Simulation summary

Compound  Space group  Theory  Result
strontium calcium manganese oxide Sr$_{3}$CaMn$_{2}$O$_{8}$  No. 99  r²SCAN+U shifted to the HSE06 gap  static refractive index n(0) 2.21; high-frequency dielectric constant 4.89; refractive index at a wavelength of 589 nm 2.36; birefringence in the long-wavelength limit 0.008; Δn at 589 nm 0.047; threshold energy for direct absorption of 1 per micrometer 2.61 eV
CuI2Cl  P21/m  r²SCAN+rVV10  valence-band hole effective mass at an angle of 4° to the reciprocal axis c* 1.5 m₀; hole effective mass at 4° from the a axis 2.6 m₀; effective mass of holes in the b direction 5.1 m₀
Ni$_{3}$Cr$_{2}$VP$_{6}$O$_{24}$  No. 146  r²SCAN+U  ρ × λ (worst axis) 206 ×10⁻¹⁶ Ω m²; charge-current spin polarization P$_{j}$ 100 %
intermetallic Y$_{5}$Au$_{4}$Ga  No. 123  DFT (r2SCAN)  reflectivity (450 nm) 40 %; reflectivity (550 nm) 49 %; reflectivity (633 nm) 53 %; reflectivity (650 nm) 54 %
intermetallic PtIn$_{5}$  No. 140  DFT (r2SCAN)  D(E$_{F}$) with spin-orbit interaction 0.18 per eV per atom
magnesium chromium vanadium sulfide MgCrV$_{3}$S$_{8}$  No. 160  DFT (r2SCAN)  absolute value of the nuclear quadrupole coupling constant of chromium 0.388 MHz; highest zero-field quadrupole resonance frequency of the Cr nuclei 0.194 MHz; principal EFG component V$_{zz}$ at the V site -1.42 ×10²¹ V/m²; (V$_{xx}$ − V$_{yy}$)/V$_{zz}$ at the V site 0.79; absolute value of the nuclear quadrupole coupling constant of vanadium 1.79 MHz; highest zero-field quadrupole resonance frequency of the V nuclei 0.358 MHz
C$_{28}$H$_{36}$N$_{2}$O$_{4}$S$_{2}$  No. 2  r²SCAN+rVV10 shifted to the HSE06 gap  threshold energy for direct absorption of 1 per micrometer 2.98 eV; computed offset of the absorption onset above the band gap 0.17 eV; threshold energy for direct absorption of 10 per micrometer 2.99 eV; absorption coefficient at 589 nm from direct transitions 0.00 per μm; ideal solar conversion efficiency of a 0.5 micron thick PV cell without phonon-assisted absorption 4.5 %
intermetallic Ti$_{5}$Ru$_{4}$Ir  No. 123  DFT (r2SCAN)  D(E$_{F}$) with spin-orbit interaction 0.37 per eV per atom; cohesion energy calculated with SO coupling 6.26 eV atom⁻¹